Relaxed structures from a DFT study of Ru on Si's site at the Lomer edge dislocation in Si (Fd-3m)

They can include metastable forms and reference structures, such as a clean host or a free molecule. Learned potentials proposed many of the starting structures, and made any amorphous part.

The defect in the dipole's cell (RuSi559, charge -2, net moment 0.1 μB), relaxed in r2SCAN:
560
Lattice="19.118 -19.3038 -1.9265 19.1181 19.3038 1.9234 0 0 15.3992" pbc="T T T"
Si 19.192 -17.245 -0.002
Si 21.211 -15.864 -0.003
Si 17.382 -15.839 -0.003
Si 15.889 -11.675 -0.002
Si 19.626 -11.736 -0.003
Si 23.469 -11.731 -0.004
Si 12.118 -11.553 -0.003
Si 25.449 -10.367 -0.004
Si 14.043 -10.289 -0.003
Si 17.78 -10.314 -0.002
Si 21.551 -10.343 -0.005
Si 8.274 -6.467 0
Si 12.118 -6.466 -0.001
Si 15.834 -6.297 -0.002
Si 19.538 -6.189 -0.005
Si 23.399 -6.165 -0.004
Si 27.35 -6.038 -0.003
Si 31.272 -6.039 -0.001
Si 10.195 -5.233 0
Si 6.49 -5.018 -0.001
Si 13.902 -5.015 -0.001
Si 17.59 -4.803 -0.006
Si 21.401 -4.799 -0.005
Si 25.292 -4.739 -0.003
Si 33.332 -4.738 -0.001
Si 29.314 -4.579 0
Si 9.009 -1.238 -0.001
Si 11.393 -1.236 0.001
Si 5.409 -0.762 0
Si 14.997 -0.754 -0.004
Si 1.534 -0.705 0
Si 18.885 -0.671 -0.016
Si 22.737 -0.665 0.001
Si 35.893 -0.662 -0.003
Si 26.7 -0.589 0.021
Si 31.944 -0.539 -0.003
Si 18.843 -18.589 1.923
Si 17.574 -14.482 1.922
Si 21.392 -14.493 1.922
Si 19.527 -13.104 1.922
Si 23.395 -13.134 1.921
Si 15.819 -12.989 1.923
Si 10.19 -9.01 1.923
Si 14.05 -9.003 1.922
Si 17.783 -8.977 1.922
Si 21.553 -8.952 1.92
Si 25.448 -8.932 1.921
Si 29.31 -8.928 1.922
Si 8.257 -7.745 1.924
Si 12.123 -7.743 1.923
Si 15.895 -7.614 1.922
Si 19.631 -7.557 1.92
Si 23.472 -7.567 1.921
Si 27.377 -7.484 1.922
Si 10.199 -3.986 1.925
Si 6.586 -3.716 1.924
Si 13.815 -3.711 1.924
Si 17.408 -3.439 1.914
Si 21.222 -3.429 1.92
Si 25.17 -3.344 1.925
Si 33.457 -3.338 1.923
Si 29.319 -3.125 1.933
Si 8.509 -2.472 1.923
Si 11.889 -2.472 1.925
Si 4.985 -2.095 1.925
Si 15.416 -2.09 1.921
Si 19.221 -2.03 1.912
Si 23.068 -2.023 1.921
Si 35.563 -2.017 1.922
Si 27.085 -1.919 1.94
Si 31.561 -1.893 1.924
Si 7.941 1.899 1.924
Si 12.454 1.899 1.924
Si 3.936 2.025 1.924
Si 16.455 2.032 1.922
Si 20.314 2.065 1.92
Si 24.093 2.088 1.901
Si 34.511 2.104 1.921
Si 27.608 2.481 1.919
Si 30.989 2.482 1.92
Si 10.199 3.112 1.924
Si 6.044 3.344 1.923
Si 14.349 3.347 1.925
Si 18.296 3.446 1.918
Si 22.116 3.475 1.864
Si 25.681 3.72 1.916
Si 32.912 3.725 1.921
Si 29.299 3.996 1.92
Si 8.256 7.484 1.923
Si 12.128 7.484 1.925
Si 16.03 7.576 1.928
Si 19.871 7.566 1.921
Si 23.597 7.619 1.914
Si 27.367 7.746 1.918
Si 10.194 8.926 1.924
Si 14.053 8.937 1.927
Si 17.95 8.96 1.927
Si 21.714 8.988 1.924
Si 25.442 9.008 1.92
Si 29.301 9.012 1.921
Si 23.679 12.999 1.923
Si 16.106 13.14 1.926
Si 19.971 13.112 1.924
Si 18.107 14.501 1.925
Si 21.925 14.491 1.924
Si 19.194 -17.245 3.848
Si 21.212 -15.864 3.847
Si 17.383 -15.839 3.847
Si 15.889 -11.676 3.848
Si 19.626 -11.736 3.847
Si 23.469 -11.732 3.846
Si 12.121 -11.551 3.849
Si 25.45 -10.368 3.846
Si 14.046 -10.287 3.849
Si 17.78 -10.314 3.847
Si 21.551 -10.344 3.845
Si 8.272 -6.47 3.849
Si 12.117 -6.466 3.848
Si 15.834 -6.296 3.846
Si 19.536 -6.189 3.845
Si 23.397 -6.165 3.845
Si 27.35 -6.041 3.848
Si 10.194 -5.235 3.849
Si 6.49 -5.018 3.849
Si 13.901 -5.015 3.848
Si 17.59 -4.8 3.842
Si 21.399 -4.798 3.845
Si 25.292 -4.742 3.847
Si 33.331 -4.737 3.848
Si 9.008 -1.239 3.849
Si 5.41 -0.761 3.85
Si 14.99 -0.758 3.846
Si 1.536 -0.705 3.85
Si 18.859 -0.701 3.845
Si 22.721 -0.67 3.844
Si 35.896 -0.662 3.847
Si 26.659 -0.548 3.846
Si 31.951 -0.539 3.848
Si 7.547 0.548 3.849
Si 12.853 0.552 3.849
Si 3.601 0.672 3.849
Si 16.795 0.681 3.848
Si 20.664 0.726 3.845
Si 24.522 0.772 3.84
Si 34.088 0.77 3.847
Si 28.109 1.248 3.845
Si 30.492 1.249 3.847
Si 10.196 4.575 3.849
Si 6.17 4.743 3.848
Si 18.113 4.808 3.847
Si 21.928 4.806 3.826
Si 25.595 5.022 3.843
Si 33.008 5.028 3.846
Si 29.302 5.242 3.846
Si 8.234 6.037 3.848
Si 12.159 6.037 3.85
Si 19.979 6.196 3.844
Si 23.668 6.313 3.843
Si 27.378 6.472 3.845
Si 31.224 6.477 3.846
Si 21.719 10.323 3.848
Si 25.451 10.293 3.846
Si 19.874 11.745 3.85
Si 23.609 11.684 3.848
Si 22.115 15.848 3.849
Si 18.287 15.873 3.849
Si 20.305 17.255 3.848
Si 31.273 -6.041 3.851
Si 29.317 -4.583 3.853
Si 11.392 -1.236 3.85
Si 14.22 4.742 3.85
Si 16.112 6.17 3.85
Si 17.95 10.35 3.852
Si 14.054 10.371 3.852
Si 16.033 11.737 3.852
Si 12.129 11.819 3.851
Si 18.843 -18.59 5.773
Si 17.573 -14.482 5.773
Si 21.392 -14.493 5.772
Si 19.527 -13.104 5.772
Si 23.395 -13.134 5.771
Si 15.819 -12.989 5.774
Si 10.19 -9.009 5.775
Si 14.051 -9 5.774
Si 17.783 -8.977 5.772
Si 21.552 -8.952 5.77
Si 25.448 -8.933 5.771
Si 29.311 -8.929 5.772
Si 8.257 -7.745 5.775
Si 12.123 -7.743 5.774
Si 15.896 -7.61 5.773
Si 19.63 -7.557 5.77
Si 23.471 -7.568 5.77
Si 27.377 -7.487 5.771
Si 10.198 -3.987 5.774
Si 6.585 -3.716 5.774
Si 13.813 -3.712 5.774
Si 17.4 -3.449 5.77
Si 21.218 -3.429 5.77
Si 25.161 -3.341 5.77
Si 33.456 -3.338 5.773
Si 29.307 -3.112 5.772
Si 8.508 -2.472 5.773
Si 11.887 -2.472 5.775
Si 4.985 -2.095 5.774
Si 15.414 -2.092 5.772
Si 19.21 -2.043 5.773
Si 23.062 -2.018 5.771
Si 35.563 -2.016 5.772
Si 27.055 -1.893 5.772
Si 31.56 -1.892 5.772
Si 7.942 1.898 5.774
Si 12.454 1.899 5.774
Si 3.936 2.025 5.774
Si 16.452 2.029 5.775
Si 20.308 2.061 5.773
Si 24.095 2.096 5.773
Si 34.513 2.104 5.772
Si 27.612 2.482 5.771
Si 30.992 2.482 5.773
Si 10.199 3.112 5.774
Si 6.044 3.344 5.773
Si 14.35 3.346 5.777
Si 18.294 3.443 5.776
Si 22.115 3.467 5.775
Si 25.688 3.725 5.772
Si 32.914 3.726 5.772
Si 29.302 3.996 5.772
Si 8.257 7.483 5.773
Si 12.13 7.482 5.774
Si 16.036 7.57 5.775
Si 19.88 7.558 5.774
Si 23.605 7.621 5.773
Si 27.372 7.746 5.773
Si 10.195 8.925 5.774
Si 14.058 8.933 5.775
Si 17.955 8.955 5.775
Si 21.718 8.987 5.773
Si 25.448 9.011 5.773
Si 29.304 9.014 5.772
Si 23.68 12.998 5.773
Si 16.105 13.142 5.775
Si 19.971 13.113 5.774
Si 18.107 14.502 5.774
Si 21.925 14.491 5.773
Si 19.193 -17.245 7.698
Si 21.211 -15.864 7.697
Si 17.382 -15.839 7.697
Si 15.888 -11.675 7.698
Si 19.625 -11.736 7.697
Si 23.468 -11.732 7.696
Si 12.118 -11.553 7.7
Si 25.449 -10.368 7.696
Si 14.044 -10.288 7.699
Si 17.779 -10.314 7.697
Si 21.551 -10.344 7.695
Si 8.274 -6.467 7.699
Si 12.118 -6.466 7.699
Si 15.835 -6.296 7.7
Si 19.536 -6.189 7.695
Si 23.397 -6.165 7.694
Si 27.35 -6.04 7.694
Si 31.274 -6.042 7.694
Si 10.195 -5.233 7.699
Si 6.49 -5.018 7.699
Si 13.902 -5.015 7.699
Si 17.59 -4.8 7.7
Si 21.399 -4.798 7.696
Si 25.291 -4.741 7.693
Si 33.332 -4.738 7.697
Si 29.317 -4.583 7.691
Si 9.008 -1.239 7.699
Si 11.392 -1.237 7.7
Si 5.41 -0.762 7.699
Si 14.99 -0.758 7.697
Si 1.536 -0.705 7.7
Si 18.858 -0.701 7.7
Si 22.721 -0.67 7.698
Si 35.897 -0.663 7.697
Si 26.659 -0.548 7.698
Si 31.952 -0.54 7.697
Si 7.547 0.548 7.699
Si 12.853 0.551 7.7
Si 3.601 0.671 7.699
Si 16.794 0.682 7.703
Si 20.664 0.726 7.703
Si 24.521 0.772 7.707
Si 34.088 0.77 7.696
Si 28.109 1.248 7.698
Si 30.492 1.249 7.699
Si 10.195 4.575 7.699
Si 6.17 4.743 7.698
Si 14.22 4.743 7.701
Si 18.113 4.809 7.703
Si 21.927 4.807 7.722
Si 25.594 5.022 7.701
Si 33.008 5.028 7.698
Si 29.302 5.242 7.698
Si 8.234 6.037 7.699
Si 12.159 6.037 7.701
Si 16.111 6.171 7.702
Si 19.978 6.196 7.706
Si 23.668 6.313 7.702
Si 27.378 6.472 7.7
Si 31.224 6.476 7.698
Si 21.719 10.324 7.698
Si 25.451 10.293 7.7
Si 14.056 10.368 7.699
Si 17.95 10.35 7.698
Si 16.033 11.737 7.698
Si 19.874 11.745 7.698
Si 23.61 11.685 7.697
Si 12.133 11.814 7.699
Si 22.115 15.848 7.698
Si 18.287 15.873 7.699
Si 20.305 17.255 7.698
Si 18.841 -18.59 9.623
Si 17.571 -14.482 9.623
Si 21.39 -14.493 9.622
Si 19.525 -13.104 9.622
Si 23.394 -13.134 9.621
Si 15.817 -12.989 9.623
Si 10.19 -9.008 9.624
Si 14.05 -9.002 9.623
Si 17.784 -8.977 9.622
Si 21.553 -8.952 9.62
Si 25.448 -8.932 9.62
Si 29.31 -8.927 9.621
Si 8.258 -7.743 9.623
Si 12.123 -7.742 9.624
Si 15.895 -7.613 9.623
Si 19.631 -7.557 9.621
Si 23.472 -7.567 9.62
Si 27.376 -7.484 9.621
Si 10.199 -3.987 9.624
Si 6.585 -3.716 9.624
Si 13.815 -3.711 9.624
Si 17.407 -3.439 9.626
Si 21.221 -3.428 9.62
Si 25.169 -3.344 9.616
Si 33.458 -3.339 9.623
Si 29.319 -3.125 9.611
Si 8.509 -2.472 9.624
Si 11.888 -2.472 9.625
Si 4.985 -2.096 9.624
Si 15.416 -2.09 9.624
Si 19.22 -2.03 9.634
Si 23.067 -2.022 9.623
Si 35.563 -2.017 9.622
Si 27.084 -1.918 9.604
Si 31.561 -1.894 9.621
Si 7.941 1.898 9.624
Si 12.454 1.899 9.625
Si 3.936 2.025 9.624
Si 16.454 2.033 9.627
Si 20.313 2.066 9.626
Si 24.092 2.089 9.646
Si 34.511 2.104 9.622
Si 27.608 2.481 9.624
Si 30.988 2.482 9.625
Si 10.199 3.112 9.625
Si 6.043 3.344 9.623
Si 14.349 3.347 9.628
Si 18.295 3.446 9.633
Si 25.681 3.721 9.628
Si 32.912 3.725 9.623
Si 29.299 3.995 9.624
Si 8.256 7.484 9.623
Si 12.128 7.483 9.625
Si 16.03 7.575 9.624
Si 19.87 7.567 9.627
Si 23.597 7.619 9.632
Si 27.367 7.746 9.627
Si 10.194 8.925 9.624
Si 14.054 8.936 9.624
Si 17.949 8.961 9.622
Si 21.714 8.988 9.623
Si 25.442 9.008 9.626
Si 29.301 9.012 9.624
Si 23.679 12.999 9.622
Si 16.106 13.14 9.623
Si 19.972 13.112 9.624
Si 18.108 14.501 9.623
Si 21.925 14.491 9.623
Si 22.115 3.476 9.685
Si 19.189 -17.245 11.547
Si 21.208 -15.864 11.546
Si 17.377 -15.84 11.547
Si 15.889 -11.675 11.548
Si 19.625 -11.736 11.546
Si 23.469 -11.731 11.545
Si 12.119 -11.551 11.548
Si 25.449 -10.367 11.546
Si 14.044 -10.288 11.548
Si 17.78 -10.314 11.547
Si 21.551 -10.343 11.545
Si 8.273 -6.468 11.549
Si 12.118 -6.465 11.548
Si 15.834 -6.297 11.548
Si 19.537 -6.188 11.545
Si 23.399 -6.164 11.544
Si 27.35 -6.038 11.545
Si 31.272 -6.039 11.546
Si 10.195 -5.234 11.549
Si 6.489 -5.018 11.549
Si 13.902 -5.015 11.549
Si 17.589 -4.803 11.547
Si 21.401 -4.798 11.546
Si 25.292 -4.739 11.544
Si 33.332 -4.738 11.548
Si 29.314 -4.578 11.544
Si 9.009 -1.238 11.549
Si 11.393 -1.235 11.55
Si 5.409 -0.762 11.549
Si 14.997 -0.754 11.548
Si 1.534 -0.705 11.549
Si 22.736 -0.665 11.542
Si 35.893 -0.662 11.547
Si 26.7 -0.588 11.524
Si 31.944 -0.539 11.548
Si 7.546 0.548 11.549
Si 12.856 0.552 11.55
Si 3.6 0.671 11.549
Si 24.595 0.705 11.526
Si 34.083 0.769 11.546
Si 10.193 4.575 11.55
Si 6.169 4.743 11.548
Si 25.568 5.026 11.55
Si 33.004 5.029 11.547
Si 8.232 6.037 11.548
Si 16.104 6.176 11.547
Si 31.216 6.473 11.549
Si 21.719 10.323 11.549
Si 25.453 10.298 11.548
Si 14.054 10.37 11.549
Si 17.949 10.352 11.548
Si 16.032 11.738 11.548
Si 19.874 11.745 11.548
Si 23.608 11.685 11.547
Si 12.13 11.819 11.548
Si 22.115 15.847 11.548
Si 18.287 15.872 11.549
Si 20.305 17.254 11.548
Si 18.885 -0.67 11.561
Si 16.801 0.687 11.556
Si 20.705 0.764 11.568
Si 28.1 1.246 11.551
Si 30.484 1.252 11.551
Si 14.214 4.746 11.551
Si 18.105 4.828 11.551
Si 29.291 5.242 11.55
Si 12.155 6.038 11.551
Si 19.979 6.203 11.551
Si 23.63 6.297 11.556
Si 27.362 6.466 11.551
Si 21.893 4.772 11.687
Si 18.841 -18.59 13.472
Si 17.571 -14.482 13.471
Si 21.39 -14.493 13.471
Si 19.526 -13.104 13.471
Si 23.394 -13.134 13.47
Si 15.817 -12.989 13.473
Si 10.19 -9.008 13.473
Si 14.05 -9.002 13.473
Si 17.784 -8.977 13.472
Si 21.553 -8.952 13.47
Si 25.449 -8.932 13.47
Si 29.31 -8.927 13.472
Si 8.258 -7.743 13.475
Si 12.123 -7.742 13.473
Si 15.895 -7.613 13.473
Si 19.631 -7.557 13.47
Si 23.473 -7.566 13.47
Si 27.377 -7.483 13.472
Si 10.198 -3.986 13.474
Si 6.585 -3.716 13.474
Si 13.815 -3.711 13.474
Si 17.406 -3.442 13.47
Si 21.224 -3.426 13.47
Si 25.166 -3.342 13.47
Si 33.456 -3.339 13.473
Si 29.313 -3.121 13.472
Si 8.509 -2.472 13.473
Si 11.888 -2.472 13.475
Si 4.984 -2.096 13.474
Si 15.416 -2.091 13.472
Si 19.217 -2.035 13.472
Si 23.067 -2.014 13.472
Si 35.562 -2.017 13.472
Si 27.075 -1.91 13.472
Si 31.559 -1.895 13.472
Si 7.939 1.899 13.473
Si 12.451 1.9 13.474
Si 24.149 1.932 13.475
Si 3.933 2.025 13.474
Si 16.447 2.041 13.474
Si 34.503 2.105 13.471
Si 20.361 2.183 13.474
Si 27.557 2.486 13.471
Si 30.975 2.49 13.472
Si 10.196 3.111 13.474
Si 6.042 3.344 13.472
Si 14.344 3.348 13.476
Ru 22.259 3.352 13.473
Si 18.279 3.465 13.475
Si 25.598 3.723 13.472
Si 32.903 3.728 13.472
Si 29.269 3.989 13.471
Si 8.256 7.484 13.473
Si 12.127 7.485 13.474
Si 16.032 7.574 13.475
Si 19.866 7.569 13.474
Si 23.607 7.624 13.473
Si 27.367 7.748 13.472
Si 10.193 8.927 13.474
Si 14.055 8.935 13.475
Si 17.949 8.964 13.474
Si 21.716 8.986 13.473
Si 25.444 9.014 13.473
Si 29.301 9.012 13.472
Si 23.679 12.998 13.472
Si 16.106 13.14 13.474
Si 19.971 13.112 13.474
Si 18.107 14.501 13.474
Si 21.925 14.491 13.473
Si 21.894 4.77 15.26
Si 7.546 0.548 15.398
Si 12.856 0.552 15.399
Si 3.6 0.671 15.398
Si 16.802 0.687 15.393
Si 24.597 0.704 15.421
Si 20.706 0.762 15.379
Si 34.083 0.769 15.396
Si 28.101 1.246 15.391
Si 30.484 1.252 15.394
Si 10.193 4.575 15.398
Si 6.169 4.743 15.397
Si 14.215 4.746 15.4
Si 18.105 4.828 15.399
Si 25.569 5.026 15.394
Si 33.004 5.029 15.396
Si 29.291 5.242 15.393
Si 8.232 6.037 15.398
Si 12.155 6.038 15.399
Si 16.103 6.176 15.404
Si 19.98 6.202 15.396
Si 23.63 6.297 15.389
Si 27.362 6.466 15.393
Si 31.216 6.473 15.394
Si 21.719 10.323 15.396
Si 25.453 10.297 15.398
Si 14.054 10.37 15.4
Si 17.949 10.351 15.401
Si 16.032 11.738 15.401
Si 19.874 11.745 15.399
Si 23.609 11.685 15.398
Si 12.13 11.819 15.399
Si 22.114 15.847 15.398
Si 18.286 15.872 15.399
Si 20.304 17.254 15.398
